{"compound": "bare Si(100), with buckled dimers (p(2×2))", "system": "band of the N-C stretch of CH3 bonded to N (mixed with the rock of CH3 bonded to C; the lower in wavenumber of 2 such; 2 modes per cell) at the reacting site after the step Hf(NEtMe)4 → Hf(NEtMe)3* + NEtMe*, 1.2 nm² cell", "method": "r²SCAN+rVV10", "remark": "the product may have lower forms", "mean length of the stretching bonds [Å]": 1.468, "Cartesian force constant between the bond's two atoms (along the bond) [eV/Å²]": 17.7, "share of the named motion in the band [%]": 31}
{"compound": "Si2H6 adsorbed on Si-terminated tetragonal MoSi2(112) precovered with 12.1 O per nm²", "system": "1.24 nm² cell", "method": "RPBE//rev-vdW-DF2", "remark": "the same calculation in rev-vdW-DF2 missed its lab check on clean surfaces; the surface itself rearranges; the layer has a lower arrangement that the search missed; may include a further rebuilding of the surface; it binds differently on the clean surface", "change in adsorption energy from the clean surface (positive if weaker) [eV]": -0.11}
{"compound": "Ta", "space_group": "Im-3m", "system": "Mg on Ta's site at the 1/2⟨111⟩ screw dislocation, Burgers vector 1/2⟨111⟩, line along ⟨111⟩, one defect per 8.5 Å of line", "method": "GGA-PBEsol", "distance from Mg to its nearest atom (at the core) [Å]": 2.82, "Löwdin charge of Mg (at the core) [e]": 1.20, "distance of its best site from the core's centre [Å]": 3.0, "excess Voronoi volume of its best site in the clean core [%]": 0.6}
{"compound": "Si-terminated NbSi₂(10-12) with one Nb atom 0.7 Å below the surface replaced by Zn", "method": "rev-vdW-DF2", "height of Zn above the clean surface's top atoms [Å]": -0.46, "displacement of Zn from the lattice site [Å]": 0.34, "distance from Zn to the nearest Si [Å]": 2.62, "distance from Zn to the nearest Nb [Å]": 3.10, "Bader charge of Zn [e]": 0.24, "largest displacement of a host atom [Å]": 0.90}